First-principles data

Crystal	Space group	Case	Method	Result
ZrPtSe2Te2	P3m1	+1.5% uniaxial strain along [11-20], other dimensions held	TASK	calculated band-gap energy 0.00 eV
CdHg5Se2Te4	Cm, no. 8	at 2 GPa	r²SCAN	lowest q = 0 optical phonon frequency ν_opt (minus sign if imaginary) 12.85 cm⁻¹
TiTaAuC	R3m, no. 160	-	RPA@r²SCAN	formation enthalpy -0.57 eV per atom
Al6P2AsSb3	P3m1, no. 156	+3% biaxial strain in the (11-20) plane	r²SCAN	unit-cell edge length a 4.207 Å; lattice constant c 21.09 Å; theoretical density 3.491 g/cm^3; mean distance to the closest neighbouring atom 2.524 Å; shortest center-to-vertex distance in the As coordination polyhedron 2.524 Å; d_max from As to its first coordination shell 2.565 Å
La4Mg3Ga	R-3m, no. 166	at 3 GPa	PBEsol	DOS within ~0.2 eV of E_F 0.910 states/eV per atom
InAl6N7	R3m	-	HSE06	calculated band-gap energy 2.53 eV
BaNiRhP2	I-4m2, no. 119	-	HSE06	calculated band-gap energy 0.00 eV
Hf2TiSe6	C2/m, no. 12	-	HSE06+D3(BJ)	V/N 23.4 Å3/atom